- the product complex of the gas-phase ligand exchange NbF5 + AlH3 → NbHF4 + AlH2F, singlet: ωB97X-D3(BJ) Nb–F separation for the bond that undergoes scission in the reaction 3.90 Å, Mayer bond order of the reaction's scissile Nb–F bond 0.00, Al–H separation for the bond that undergoes scission in the reaction 3.56 Å, Mayer bond order of the reaction's scissile Al–H bond 0.00, Nb-H bond distance (bond that forms during the reaction) 1.71 Å, MBO of the Nb–H bond that forms in the reaction 0.98
- the product complex of the gas-phase abstraction NbF5 + SiH3 → NbF4 + SiH3F, doublet: ωB97X-D3(BJ) Nb–F separation for the bond that undergoes scission in the reaction 2.34 Å, Mayer bond order of the reaction's scissile Nb–F bond 0.16, Si-F bond distance (bond that forms during the reaction) 1.65 Å, MBO of the Si–F bond that forms in the reaction 0.84
- gas-phase silyl-transfer TS leading from the reactants NbF5 and Si2Cl6 to the products Nb(SiCl3)F4 and SiCl3F, singlet pathway: ωB97X-D3(BJ) bond-breaking Nb···F distance 2.21 Å, Mayer bond order of the breaking Nb–F bond 0.26, breaking-bond distance r(Si–Si) 2.57 Å, MBO of the breaking Si–Si bond 0.62, incipient Nb–Si bond distance 3.16 Å, Mayer bond order of the developing niobium–silicon bond 0.21
- gaseous NbF⁻, quartet, anion of: niobium monofluoride: ωB97X-D3(BJ) (remark: a ground state's spin is unsure) Nb–F distance 1.932 Å
- the gas-phase ligand exchange NbF5 + TiCl4 → NbClF4 + TiCl3F: ωB97X-D3(BJ) Nb–F interatomic distance for the bond that reacts in the first reactant 1.87 Å, Mayer bond order of the first reactant's reacting niobium–fluorine bond 0.93, net charge on the Nb atom in reactant 1 by Hirshfeld partitioning 1.16 e, R_Ti–Cl (reacting bond in reactant 2) 2.16 Å, Ti–Cl Mayer bond order in the second reactant (reacting bond) 1.20, Hirshfeld atomic charge q(Ti) in the second reactant 0.42 e
- gas-phase abstraction from NbF5 by SiH3 to form NbF4 and SiH3F: ωB97X-D3(BJ) Nb–F interatomic distance for the bond that reacts in the first reactant 1.87 Å, Mayer bond order of the first reactant's reacting niobium–fluorine bond 0.93, net charge on the Nb atom in reactant 1 by Hirshfeld partitioning 1.16 e
- gaseous NbFCl4: PBE0-D3(BJ) distance from the central Nb to the ligand F atom 1.864 Å, shortest Nb-Cl distance, centre to ligand 2.262 Å, upper end of the range of central Nb to ligand Cl distances 2.312 Å, partial charge on the central Nb from IAO population analysis 1.46 e, Bader charge of the central Nb atom 2.57 e
- gas-phase insertion reaction of SiCl2 with NbF5 giving Nb(SiCl2F)F4: ωB97X-D3(BJ) Nb–F interatomic distance for the bond that reacts in the first reactant 1.87 Å, Mayer bond order of the first reactant's reacting niobium–fluorine bond 0.93, net charge on the Nb atom in reactant 1 by Hirshfeld partitioning 1.16 e
- gas-phase NbF5···Al(CH3)2Cl adduct formed prior to ligand exchange to NbClF4 and Al(CH3)2F, S = 0: ωB97X-D3(BJ) Nb–F separation for the bond that undergoes scission in the reaction 2.10 Å, Mayer bond order of the reaction's scissile Nb–F bond 0.36, Al–Cl separation for the bond that undergoes scission in the reaction 2.10 Å, Mayer bond order of the reaction's scissile Al–Cl bond 1.18, Nb-Cl bond distance (bond that forms during the reaction) 4.32 Å, MBO of the Nb–Cl bond that forms in the reaction 0.00
- first-order saddle point on the gas-phase ligand-exchange pathway from NbF5 + BCl3 to NbClF4 + BCl2F, singlet pathway: ωB97X-D3(BJ) bond-breaking Nb···F distance 1.94 Å, Mayer bond order of the breaking Nb–F bond 0.65, bond-breaking B···Cl distance 1.84 Å, Mayer bond order of the breaking B–Cl bond 0.97, incipient Nb–Cl bond distance 2.70 Å, Mayer bond order of the developing niobium–chlorine bond 0.43
- the gas-phase protolysis NbF5 + HN(CH3)2 → Nb(N(CH3)2)F4 + HF: ωB97X-D3(BJ) Nb–F interatomic distance for the bond that reacts in the first reactant 1.87 Å, Mayer bond order of the first reactant's reacting niobium–fluorine bond 0.93, net charge on the Nb atom in reactant 1 by Hirshfeld partitioning 1.16 e, R_H–N (reacting bond in reactant 2) 1.01 Å, H–N Mayer bond order in the second reactant (reacting bond) 0.98
- the gas-phase ligand exchange NbF5 + Zn(C2H5)2 → Nb(C2H5)F4 + Zn(C2H5)F: ωB97X-D3(BJ) Nb–F interatomic distance for the bond that reacts in the first reactant 1.87 Å, Mayer bond order of the first reactant's reacting niobium–fluorine bond 0.93, net charge on the Nb atom in reactant 1 by Hirshfeld partitioning 1.16 e, R_Zn–C (reacting bond in reactant 2) 1.96 Å, Zn–C Mayer bond order in the second reactant (reacting bond) 0.97, Hirshfeld atomic charge q(Zn) in the second reactant 0.48 e
- intermediate formed when NbF5 undergoes gas-phase ligand exchange with TiCl4 to yield NbClF4 and TiCl3F, S = 0, new bonds formed and old bonds not yet broken: ωB97X-D3(BJ) Nb–F separation for the bond that undergoes scission in the reaction 2.00 Å, Mayer bond order of the reaction's scissile Nb–F bond 0.48, Ti–Cl separation for the bond that undergoes scission in the reaction 2.36 Å, Mayer bond order of the reaction's scissile Ti–Cl bond 0.68, Nb-Cl bond distance (bond that forms during the reaction) 2.58 Å, MBO of the Nb–Cl bond that forms in the reaction 0.49
- protolytic elimination of HF from NbF5 + N2H4 to form Nb(NH2NH)F4 in the gas phase: ωB97X-D3(BJ) Nb–F interatomic distance for the bond that reacts in the first reactant 1.87 Å, Mayer bond order of the first reactant's reacting niobium–fluorine bond 0.93, net charge on the Nb atom in reactant 1 by Hirshfeld partitioning 1.16 e, R_H–N (reacting bond in reactant 2) 1.02 Å, H–N Mayer bond order in the second reactant (reacting bond) 0.99
- gaseous NbF2Cl3, name: trichlorodifluoroniobium: ωB97X-D3(BJ) distance from central Nb to ligand F 1.864 Å, distance from central Nb to ligand Cl 2.256 Å, Cl–Nb–Cl valence angle 120 deg, Cl-Nb-F bond angle 90 deg, F–Nb–F valence angle 180 deg
- the reactant complex of the gas-phase protolysis NbF5 + (CH3)3CNH2 → Nb((CH3)3CNH)F4 + HF, singlet: ωB97X-D3(BJ) Nb–F separation for the bond that undergoes scission in the reaction 1.88 Å, Mayer bond order of the reaction's scissile Nb–F bond 0.92, H–N separation for the bond that undergoes scission in the reaction 1.02 Å, Mayer bond order of the reaction's scissile H–N bond 0.95, Nb-N bond distance (bond that forms during the reaction) 2.32 Å, MBO of the Nb–N bond that forms in the reaction 0.41
- gas-phase NbF5···Al(C2H5)3 adduct formed prior to ligand exchange to Nb(C2H5)F4 and Al(C2H5)2F, S = 0: ωB97X-D3(BJ) Nb–F separation for the bond that undergoes scission in the reaction 1.94 Å, Mayer bond order of the reaction's scissile Nb–F bond 0.64, Al–C separation for the bond that undergoes scission in the reaction 1.99 Å, Mayer bond order of the reaction's scissile Al–C bond 0.95, Nb-C bond distance (bond that forms during the reaction) 3.69 Å, MBO of the Nb–C bond that forms in the reaction 0.00
- the reactant complex of the gas-phase silylation NbF5 + SiH2Cl2 → Nb(SiHCl2)F4 + HF, singlet: ωB97X-D3(BJ) Nb–F separation for the bond that undergoes scission in the reaction 1.88 Å, Mayer bond order of the reaction's scissile Nb–F bond 0.85, H–Si separation for the bond that undergoes scission in the reaction 1.47 Å, Mayer bond order of the reaction's scissile H–Si bond 0.95, Nb-Si bond distance (bond that forms during the reaction) 3.78 Å, MBO of the Nb–Si bond that forms in the reaction 0.00
- the product complex of the gas-phase abstraction NbF5 + SiCl3 → NbF4 + SiCl3F, doublet: ωB97X-D3(BJ) Nb–F separation for the bond that undergoes scission in the reaction 2.46 Å, Mayer bond order of the reaction's scissile Nb–F bond 0.11, Si-F bond distance (bond that forms during the reaction) 1.62 Å, MBO of the Si–F bond that forms in the reaction 0.97
- exchange reaction NbF5(g) + SiH2Cl2(g) → NbHF4(g) + SiHCl2F(g): ωB97X-D3(BJ) Nb–F interatomic distance for the bond that reacts in the first reactant 1.87 Å, Mayer bond order of the first reactant's reacting niobium–fluorine bond 0.93, net charge on the Nb atom in reactant 1 by Hirshfeld partitioning 1.16 e, R_Si–H (reacting bond in reactant 2) 1.47 Å, Si–H Mayer bond order in the second reactant (reacting bond) 0.94, Hirshfeld atomic charge q(Si) in the second reactant 0.35 e
- the transition state of the gas-phase ligand exchange NbF5 + SiH(CH3)3 → NbHF4 + SiF(CH3)3, singlet path: ωB97X-D3(BJ) bond-breaking Nb···F distance 2.06 Å, Mayer bond order of the breaking Nb–F bond 0.43, bond-breaking Si···H distance 1.76 Å, Mayer bond order of the breaking Si–H bond 0.33, incipient Nb–H bond distance 1.83 Å, Mayer bond order of the developing niobium–hydrogen bond 0.60
- gaseous NbF2, name: niobium difluoride: ωB97X-D3(BJ) distance from central Nb to ligand F 1.884 Å, F–Nb–F valence angle 161 deg
- complex between the products NbF4I and HF of the gas-phase NbF5 + HI protolysis, S = 0: ωB97X-D3(BJ) Nb–F separation for the bond that undergoes scission in the reaction 2.38 Å, Mayer bond order of the reaction's scissile Nb–F bond 0.24, H–I separation for the bond that undergoes scission in the reaction 2.59 Å, Mayer bond order of the reaction's scissile H–I bond 0.07, Nb-I bond distance (bond that forms during the reaction) 2.72 Å, MBO of the Nb–I bond that forms in the reaction 1.02